compound; system; theory; remark; result
substrate-free HfO2 film with a thickness of 8 cation layers, cut parallel to the (101) plane of the polar Pca21 crystal; polarization along c, H2O adsorbed on both sides, 4 per side per 36 Å² surface cell; r2SCAN+rVV10; "not checked against measurements; it may have no barrier to the lower form; only metastable"; "effective coordination number in cation layer 1 (counted from the polarization's positive face) 6.5; effective coordination number in cation layer 2 (counted from the polarization's positive face) 6.5; effective coordination number in cation layer 3 (counted from the polarization's positive face) 6.6; effective coordination number in cation layer 4 (counted from the polarization's positive face) 6.5; effective coordination number in cation layer 5 (counted from the polarization's positive face) 6.6; effective coordination number in cation layer 6 (counted from the polarization's positive face) 6.4"
M-phase (P21/c) ZrO2 (100) film with 6 layers of metal ions and vacuum on both sides; 2 O adsorbed as peroxide per 28 Å² cell on each surface; r2SCAN+rVV10; not checked against measurements; "effective coordination number in cation layer 1 (counted from the surface, mean of both faces) 6.4; effective coordination number in cation layer 2 (counted from the surface, mean of both faces) 6.6; effective coordination number in cation layer 3 (counted from the surface, mean of both faces) 6.7"
M-phase (P21/c) Hf0.5Zr0.5O2 (111) film with 5 layers of metal ions and vacuum on both sides; alternating Hf/Zr layers, coverage of 5 H2O per 49 Å² surface cell on each side; r2SCAN+rVV10; "not checked against measurements; some molecules are loosely bound and turn easily; sensitive to the arrangement of H"; "effective coordination number in cation layer 1 (counted from the face with the higher vacuum level) 6.7; effective coordination number in cation layer 2 (counted from the face with the higher vacuum level) 6.7; effective coordination number in cation layer 3 (counted from the face with the higher vacuum level) 6.7; effective coordination number in cation layer 4 (counted from the face with the higher vacuum level) 6.7; effective coordination number in cation layer 5 (counted from the face with the higher vacuum level) 6.8"